DFT results

According to r²SCAN+rVV10, Pb6BiSb2I3 (space group C2/m, monoclinic) has a ⟨V_Bader⟩(Pb) of 29.9 Å3, a ⟨V_Bader⟩(Bi) of 39.9 Å3, a ⟨V_Bader⟩(Sb) of 38.1 Å3 and a ⟨V_Bader⟩(I) of 45.2 Å3.
At the r²SCAN+U level, Ag3Mn(PO4)2 (space group P-1, triclinic) shows an electric field gradient V_zz at Mn of -3.39 ×10²¹ V/m², a Mn quadrupolar asymmetry parameter η_Q of 0.61, a magnitude of the Mn quadrupole coupling constant of 27.1 MHz, a frequency of the uppermost Mn NQR line of 7.63 MHz, an electric field gradient V_zz at P of -1.64 ×10²¹ V/m² and a P quadrupolar asymmetry parameter η_Q of 0.08.
According to r²SCAN+rVV10, Cs3PaPu2S6 (space group C2/m) has a theoretical band gap of 0.00 eV.
At the DFT-r2SCAN level, Hf5Ga3 (space group P63/mcm, hexagonal) shows an orbital-resolved DOS at E_F for Hf 5d (eV⁻¹ per Hf atom) of 0.96, an orbital-resolved DOS at E_F for Ga 4s (eV⁻¹ per Ga atom) of 0.006 and an orbital-resolved DOS at E_F for Ga 4p (eV⁻¹ per Ga atom) of 0.11.
According to DFT-r2SCAN, La2RhPt3Sb4 (space group P-4m2) has an interband ε_2 averaged over 800–2500 nm of 30.
At the DFT-r2SCAN level, Nb4ZnGeC2 (space group P-6m2, hexagonal) (remark: metallic, and in good metals electrons carry most of the heat) shows a carrier thermal conductivity at 300 K according to the Wiedemann–Franz law of 8.7 W m⁻¹ K⁻¹, a bulk/shear modulus ratio of 1.95, a P-wave velocity V_P of 6.30 km/s, a transverse elastic wave velocity v_t of 3.48 km/s, an average sound speed v_avg of 3.87 km/s, a T_Debye of 473 K and a minimum lattice thermal conductivity of 1.2 W m⁻¹ K⁻¹.
According to DFT-r2SCAN, CaLaB12 (space group P4/mmm, tetragonal) has a DOS at the Fermi level of 0.077 per eV per atom.
At the r²SCAN shifted to the HSE06 gap level, CsCu3Zn2V2O10Cl (space group C2, monoclinic) shows an optical absorption edge at 1 μm⁻¹ (direct transitions only) of 3.37 eV, a theoretical onset energy in excess of the band gap E_g of 0.17 eV, an optical absorption edge at 10 μm⁻¹ (direct transitions only) of 3.40 eV, a direct absorption coefficient at 589 nm of 0.00 per μm and a photovoltaic efficiency limit of a 0.5 μm film from direct optical transitions of 1.7 %.
According to DFT-r2SCAN, BaTeSe3 (space group Pnma) has a non-SOC r2SCAN band gap of 1.48 eV.
At the DFT-r2SCAN level, SrCu9Si2 (space group I41/amd) shows an E_form of -0.13 eV/atom.
At the DFT-r2SCAN level, Ca5PtGa2 (space group I4/mcm, tetragonal) shows a volume of 27.3 A^3/atom.
At the DFT-HSE06 level, AgCuGa2Se4 (space group I-4, tetragonal) shows a theoretical band gap of 1.31 eV.
According to r²SCAN+U, Mn2AmCmO6 (space group Pmn21, orthorhombic) has an on-site magnetic moment m_Mn of -3.33 μB, an on-site magnetic moment m_Am of 5.39 μB and a magnetic moment per Cm site of 6.39 μB.
According to r²SCAN+rVV10, C20H14Cl6Hg3N4 (space group P-1, triclinic) has an electron effective mass m* of 1.30 m₀.
At the r²SCAN+rVV10 shifted to the HSE06 gap level, RbK2BiCl6 (space group R3) shows a long-wavelength limit of the optical refractive index n_∞ of 1.71, a high-frequency dielectric constant of 2.92, a RI at 589 nm of 1.75, a Δn (long-wavelength limit) of 0.009, a 589 nm birefringence of 0.010 and a V-number of 25.
At the DFT-r2SCAN level, Na3LiTi2Se6 (space group C2/m, monoclinic) shows a nearest-neighbour Ti–Se distance of 2.57 Å, a nearest-neighbour Li–Se distance of 2.74 Å and a nearest-neighbour Na–Se distance of 2.86 Å.